low-density a-SiO₂, reaction Si-O + HF → Si-F + H-O of one molecule with one Si-O bond, lowest value found among bonds of this type by rev-vdW-DF2 on r2SCAN+rVV10 geometries (remark: barely checked against measurements; the glass is a bond-switching model; probably about 0.2 eV too low, to judge by coupled cluster on molecules; the attacked bond doesn't fully break) → energy of the transition state with respect to the separated reactants (free molecule and glass) 0.35 eV